First-principles data

IrO₂ in P4₂/mnm, no. 136, bound S–vacancy pair, with the vacancy on the O site,, S coordinated by 3 Ir and 1 O | DFT-r2SCAN (remark: not checked against measurements) | binding energy of interstitial sulfur to the vacancy excluding ZPE (positive for attraction) 5.50 eV | interstitial S–vacancy binding energy including zero-point energy (positive = attractive) 5.51 eV
W in Pm3̄n, no. 223, S at a vacancy trap site, most stable of the nonequivalent W vacancy sites, S neighboring 8 W | PBEsol on rescaled r2SCAN geometries (remark: not checked against measurements) | binding energy of interstitial sulfur to the vacancy excluding ZPE (positive for attraction) 5.72 eV | vacancy trap binding energy for the sulfur interstitial (attraction positive, r2SCAN ZPVE included) 5.76 eV
Si₂V in P6₂22, no. 180, bound S–vacancy pair, with the vacancy on the Si site,, S coordinated by 5 V and 7 Si | r2SCAN+rVV10 on rescaled r2SCAN geometries (remark: not checked against measurements) | binding energy of interstitial sulfur to the vacancy excluding ZPE (positive for attraction) 6.91 eV | vacancy trap binding energy for the sulfur interstitial (attraction positive, r2SCAN ZPVE included) 6.92 eV